Task: estimate the r2SCAN + spin-orbit coupling result for BaSn [Cmcm] (remark: The undoped crystal's own electrons and holes change the coefficient by 10 μV/K or more up to 10²⁰ per cm³ at 300 K, up to 10²⁰ at 600 K and up to 10²¹ at 900 K, and the second set's often at heavier doping and lower temperature too. Those values, of which some even have their sign reversed, hang on the overlap, and on giving electrons and holes the same relaxation time. r2SCAN can close a real gap. HSE06 gives these bands no gap).
Answer: Seebeck coefficient at zero doping and T = 300 K -5 uV/K, Seebeck coefficient at zero doping and T = 600 K -8 uV/K and Seebeck coefficient at zero doping and T = 900 K -16 uV/K

Q: What does r2SCAN and r2SCAN+rVV10 give for ZnTe [F-43m] (remark: signs depend on the cell's orientation)?
A: The linear EO (Pockels) coefficient r41 is -3.59 pm/V.

Q: What does r2SCAN+U give for trigonal NiAs2O6 [P-31m, #162]?
A: The one-dimensional r.m.s. amplitude of vibration of nickel atoms at 0 K is 0.040 Å, the one-dimensional r.m.s. amplitude of vibration of arsenic atoms at 0 K is 0.031 Å and the one-dimensional r.m.s. amplitude of vibration of oxygen atoms at 0 K is 0.049 Å.

Q: What does r2SCAN+U give for monoclinic silver chromite (AgCrO2) [P2/c, #13] (at 600 K)?
A: The cutoff frequency for 50% of the phonon heat transport in 100 nm grains is 160 cm^-1 and the cutoff frequency for 90% of the phonon heat transport in 100 nm grains is 331 cm^-1.